## AlBNAs (space group R3m), at 1 GPa
LAK results
electronic density of states near the Fermi level (within about 0.2 eV): 0.142 states/eV per atom

## Hf$_2$TiO$_6$ (space group No. 139), P = 4 GPa
r2SCAN meta-GGA results
remark: doubtful
directional harmonic mean hole mass ⟨1/m$_h$*⟩⁻¹: 0.646 m_e

## InGaSeTe, 2D form
SCAN results
directional harmonic mean hole mass ⟨1/m$_h$*⟩⁻¹: 0.209 m_e

## TiMoN$_2$ (space group No. 156)
SevenNet-l3i5 (machine-learned potential) results
bulk modulus K: 260 GPa